Computed values

compound & case & theory & remark & segregation energy from a substitutional site in bulk Mo (negative if bound) [eV] \\
\hline
P solute atom at the [1$\bar{1}$0]-axis Σ3 symmetric tilt CSL boundary on the (112) plane of bcc Mo & substituting on the most compressed Mo site, one solute atom per 0.73 nm² & r2SCAN meta-GGA & this method missed its lab check & 0.01 \\